Q: What does harmonic transition-state theory on RPBE//rev-vdW-DF2 give for Al(acac)(CH3)2(a) → Al(CH3)2(a) + acac(a) on molybdenum (321) (acac: acetylacetonate)?
A: The log10 of the forward rate constant in s⁻¹ at 200 °C is 12.8, the log10 of the forward rate constant in s⁻¹ at 300 °C is 12.8, the log10 of the forward rate constant in s⁻¹ at 400 °C is 12.8, the log₁₀(k_−1/s⁻¹), reverse step, per site with θ = 1 for each reacting adsorbate, T = 300 °C is 11.6 and the base-10 logarithm of the reactive sticking coefficient at 300 °C is 0.0.

Q: What does RPBE give for O diffusion along the coincidence-site-lattice interface between Mo(110) and Ru(0001) (15:16 coincidence cell, rotation angle 24.7°, Ru strained by 3% and 0.9%) (remark: the same calculation in r2SCAN missed its lab check; an idealized interface)?
A: The relative energy of substitutional O, referenced to the most stable O state there is 0.29 eV and the energy of O in the interstitial position above its ground-state configuration there is 0.00 eV.

Q: What does ωB97M-V/SMD//B3LYP-D4 give for the aqueous-phase reaction between CH3C(O)OOH and SiF3(SiH2PH2) forming CH3COOH and SiF3(OSiH2PH2) (non-ionized species at 1 mol·L⁻¹ in pure water, solvent not modeled explicitly) (remark: checked against only a few measurements)?
A: The Gibbs free energy of reaction at 25 °C is -539.7 kJ/mol and the electronic energy of reaction is -548.6 kJ/mol.

Task: estimate the r²SCAN+rVV10 result for dicobalt hexacarbonyl tert-butylacetylene adsorbed on bare RuAl(110) (associative (non-dissociative) adsorption at 1.00 nm⁻²) (remark: partly dissociated, with a bond stretched by over 18%; at best metastable, as a reacted form is lower in r2SCAN+rVV10).
Answer: substrate deformation energy E_def,sub 0.88 eV, adsorbate strain energy (distortion/interaction analysis) 8.22 eV, interaction energy (E_int) of the distorted fragments, adsorbate and surface -15.43 eV and ΔE_c,nl on adsorption (nonlocal dispersion term) -1.51 eV

Q: What does transition-state theory on RPBE//r²SCAN+rVV10 give for the reaction O-InMe(dmp)* + H2O → O-In(OH)(dmp)* + CH4 (co-reactant's ligand exchange; following O-H* + InMe2(dmp) → O-InMe(dmp)* + CH4; the grafted In is bonded to two OH of the surface; dmp = 3-dimethylaminopropyl) on hydroxylated rutile SnO2(110), with 4.7 terminal OH and 4.7 bridging OH per nm² (1.29 nm² cell) (remark: r2SCAN+rVV10 missed its lab check on barriers; a higher saddle may lie on the way; a lower path may exist; sensitive to the slab's thickness)?
A: The log10 of the rate in s⁻¹ per unoccupied site for gas-phase reactant at 1 Torr crossing the barrier at 100 °C is -13.9, the log10 of the rate in s⁻¹ per unoccupied site for gas-phase reactant at 1 Torr crossing the barrier at 200 °C is -10.5, the log10 of the rate in s⁻¹ per unoccupied site for gas-phase reactant at 1 Torr crossing the barrier at 300 °C is -8.3, the log10 of the rate in s⁻¹ per unoccupied site for gas-phase reactant at 1 Torr crossing the barrier at 400 °C is -6.7, the log k (base 10, s⁻¹) referenced to the adsorbed state, T = 100 °C is -6.3 and the log k (base 10, s⁻¹) referenced to the adsorbed state, T = 200 °C is -2.3.

Q: What does r2SCAN meta-GGA give for an O atom (bonded to 3 In and 1 Zn; 3.41 Å from the defect) at an O vacancy with one H 2.1 Å away (charge -1; as H on metal; the missing O was bonded to 1 Ga and 2 Zn; the metals nearest to the vacant site are Zn at 1.4 Å, Ga at 1.6 Å, Zn at 2.8 Å, Zn at 3.4 Å and Zn at 3.6 Å) in InGaZnO4 (amorphous) (remark: such values missed their lab check; a learned potential made the glass; metals trap two of the electrons, and in HSE06 such forms are almost never as stable as charge +1)?
A: The nuclear quadrupole coupling constant C_Q of ¹⁷O is 2.31 MHz and the η_Q is 0.19.

Task: estimate the ωB97M-V/C-PCM//B3LYP-D4 result for wet-etch cleavage of the Si-C bond of SiF3-C6H5 by HF in water (cluster stand-in for an as-deposited or plasma-exposed low-k film) (associative attack at 1 molar etchant, with 3 more water molecules included explicitly) (remark: this method missed its lab check).
Answer: effective activation Gibbs energy at 25 °C (maximum rise above the lowest preceding minimum, reactants included) 119.6 kJ/mol and base-10 logarithm of the per-bond Eyring rate in s⁻¹ at 25 °C and an etchant concentration of 1 mol L⁻¹ -8.2

Task: estimate the rev-vdW-DF2//r²SCAN+rVV10 result for the etch reaction SrF2(s) + 2 HCOOH(g) → Sr(HCOO)2(g) + 2 HF(g) of solid SrF2 [Fm-3m] (remark: only r2SCAN+rVV10 has a lab check's verdict).
Answer: ΔE_overall per atom removed 3.54 eV

Q: What does HSE06 on r²SCAN geometries give for an O atom (bonded to 3 In and 1 Ga; 3.02 Å from the defect) at an O vacancy (charge +2; the missing O was bonded to 2 In and 1 Ga; nearest metals In at 1.9 Å, In at 2.3 Å, Ga at 2.6 Å, Ga at 3.1 Å and In at 3.2 Å) in amorphous In-Ga oxide (In:Ga = 1:1) (remark: such values missed their lab check; a learned potential made the glass)?
A: The nuclear quadrupole coupling constant C_Q of ¹⁷O is 3.08 MHz.

Q: What does r²SCAN+rVV10 give for t-phase ZrO2 (P42/nmc) doped with 12.5% Gd (cation-site basis) and 6.25% F (anion-site basis) (relaxed lattice parameters and positions (zero stress), one Zr28Gd4O60F4 SQS, no configurational averaging) (remark: this method missed its lab check)?
A: The ΔE vs. Pca2_1 is 9.1 meV per formula unit.

Q: What does HSE06 on r²SCAN geometries give for an O atom (bonded to 3 Ga; 3.66 Å from the defect) at interstitial H (charge -1; as H on metal; nearest metals Ga at 1.6 Å, Ga at 2.3 Å, Ga at 3.0 Å, Ga at 3.1 Å and Ga at 3.2 Å) in Ga2O3 (amorphous) (remark: such values missed their lab check; a learned potential made the glass; usually not the lowest form at this charge)?
A: The nuclear quadrupole coupling constant C_Q of ¹⁷O is 5.01 MHz.

Task: estimate the r²SCAN+rVV10//rev-vdW-DF2 result for the reaction IrO(Cp)* → IrO* + (Cp)* on Ir(100) (remark: this method puts whole depositions too far uphill; an adsorbate's ring lies on the surface, and has nearly left its metal).
Answer: energy of reaction with all species adsorbed separately -1.44 eV

Q: What does harmonic transition-state theory on optB88-vdW//rev-vdW-DF2 give for the reaction IrCl(CO)* → IrCl* + CO* on Si-terminated IrSi(011) (axes b < a < c) precovered with 2.5 Cl per nm² (A = 1.57 nm²) (remark: the same calculation in rev-vdW-DF2 missed its lab check on clean surfaces' barriers)?
A: The log₁₀(k_−1/s⁻¹), reverse step, per site with θ = 1 for each reacting adsorbate, T = 300 °C is 7.5.

Q: What does HSE06 hybrid DFT give for a zinc interstitial (Zn_i) in rhombohedral lanthanum aluminum oxide [R-3c, No. 167] (remark: a lower state may be missing; r2SCAN misplaces the host's 4f levels; a charge may not be stable; the host's gap may be too narrow; this method missed its lab check)?
A: The (+1/0) level relative to the valence band maximum is 4.87 eV, the (+1/0) level's depth below the conduction band minimum is 0.61 eV, the (0/-1) level relative to the valence band maximum is 5.06 eV and the (0/-1) level's depth below the conduction band minimum is 0.42 eV.

Q: What does RPBE ΔSCF on r²SCAN+rVV10 geometries give for a Zn atom (in CH3Zn; bonded to C, and to 3 Ru of the surface) of reacted ZnMe2 (split into CH3Zn (on Ru) and CH3 (on Ru)) on Ru(0001)-(2×2) with 0.25 ML of O in hcp sites (adsorbed at an areal density of 0.99/nm²) (remark: its lab check passed, but had no case like this; its calibration, in a metal, may not carry over; other products may be lower)?
A: The Zn 2p3/2 binding energy (referenced to the Fermi level, calibrated to one measured line) is 1021.09 eV.

Task: estimate the HSE06 hybrid DFT result for interstitial-type O defect near the interface of an orthorhombic HfO2(100) layer on non-crystalline SiO2 (0.1 Å into the orthorhombic HfO2 from interface 1, bonded to 1 Hf + 1 O at charge +1, bonded to 1 Hf + 1 Si at charge -2) (remark: one site in one model).
Answer: total spin magnetisation in charge state -2 0.00 μB, length of the shortest bond formed by the O atom, with Si, charge state -2 1.592 Å and intrinsic atomic orbital (IAO) partial charge of O in charge state -2 -0.89 e

Q: What does HSE06 ΔSCF on r²SCAN geometries give for a cadmium-for-magnesium substitution (CdMg) in MgO (magnesia) [Fm-3m, No. 225] (charge 0, atom: O with 5 Mg at 2.01 to 2.13 Å and 1 Cd at 2.23 Å, 2.2 Å from the defect) (remark: such values missed their lab check)?
A: The O 1s core-level shift relative to the perfect crystal is -0.10 eV.

Task: estimate the r²SCAN with semicore states result for an O atom (bonded to 2 Ga and 1 Zn at 1.87 to 1.95 Å) in amorphous Ga-Zn oxide (Ga:Zn = 1:1) (defect-free, quenched sample 7) (remark: such values missed their lab check; a learned potential made the glass).
Answer: nuclear quadrupole coupling constant C_Q of ¹⁷O 5.50 MHz

Q: What does RPBE give for Ru self-diffusion along the coincidence interface of Ru(0001) with Al-terminated α-Al2O3(0001) (3:1 surface unit cells, twist angle 30°, in-plane strain in Al2O3 of -1.6% and -1.6%) (remark: the same calculation in r2SCAN missed its lab check; an idealized interface; the cell's two interfaces act on each other across the thin layer)?
A: The energy barrier for migration of ruthenium self-interstitials parallel to [2-1-10] is 1.45 eV and the energy barrier for migration of ruthenium self-interstitials parallel to [01-10] is 1.45 eV.

Task: estimate the HSE06 ΔSCF on r²SCAN+rVV10 geometries result for a Mn atom (in HMnS; bonded to S, and to 2 O of the surface) of the adsorbed product of the step O-Mn(EtCp)* + H2S → O-Mn(SH)* + EtCpH (earlier: Mn(EtCp)2 binds at O-H and loses EtCp as EtCpH) on α-cristobalite SiO2(101) with 4.9 Q³ silanols/nm² (adsorbed at an areal density of 0.61/nm²) (remark: its lab check passed, but had no case like this; its calibration, in a metal, may not carry over; the product may have lower forms; less sure, as electrons probably drifted into a level that the hole pulls down; about the mean of a spin-split line; less sure for a transition metal in a compound).
Answer: BE(Mn 2p3/2) relative to E_vac of the surface prior to adsorption (single-line experimental calibration) 647.26 eV

Task: estimate the ωB97M-V//ωB97X-D3(BJ) result for the reactant complex of the gas-phase ligand exchange Pt(CH3)2(cod) + Al(CH3)2Cl → Pt(CH3)(cod)Cl + Al(CH3)3 (singlet; cod: 1,5-cyclooctadiene) (remark: not checked against measurements).
Answer: relative enthalpy at 298 K (vs. separated reactants) -66.5 kJ/mol

Q: What does HSE06 (partly with r²SCAN force constants) + T-matrix and Boltzmann transport give for a cobalt-for-gallium substitution (CoGa) in hexagonal gallium(III) nitride (q = +2, defect density 1×10²⁰ cm⁻³, without phonon-carrier scattering, orientational average) (remark: the same calculation in r2SCAN missed its lab check on dopants that give free carriers; the defect's scattering is probably a little low; the change in the bonds probably reaches beyond the atoms calculated; from a small supercell, whose images affect the defect strongly)?
A: The lattice thermal conductivity κ_L at 300 K for a boundary mean free path of 20 nm is 17.1 W/(m K), the lattice thermal conductivity κ_L at 300 K for a boundary mean free path of 100 nm is 39.7 W/(m K) and the lattice thermal conductivity κ_L at 300 K for a boundary mean free path of 1000 nm is 85.0 W/(m K).

Q: What does r²SCAN-D4/SMD//B3LYP-D4 give for the aqueous Ge(OGeH3)(OH)2-OGeH3 + H3PO4 reaction (Ge–O cleavage, GeO2 cluster model) (associative attack at 1 molar etchant, with 3 more water molecules included explicitly) (remark: this method missed its lab check; in ωB97M-V/SMD it lies below a neighboring minimum, so is no barrier from that side)?
A: The Gibbs free energy of the first transition state (Ge-O bond formation and H transfer) relative to the separated reactants at 25 °C is 9.2 kJ/mol.

Q: What does r²SCAN+rVV10 give for the reaction Si-O + NH3 → Si-NH2 + H-O of one molecule with one Si-O bond in BSG (Si30B8O72, B:Si = 4:15) (at a representative 1.61 Å Si–O bond, attacked Si coordinated by 4 O, leaving O by 2 Si, Si–O–Si angle 144°, before adsorption of the molecule) (remark: the glass is a bond-switching model)?
A: The net charge on the attacked Si by Bader partitioning is 3.28 e and the net Bader charge on the departing O is -1.63 e.